First-principles data

[WC] Ta-Au compound TaAu3 (space group Pmmn, orthorhombic): density of states within about 0.4 eV of the Fermi level = 0.391 states/eV per atom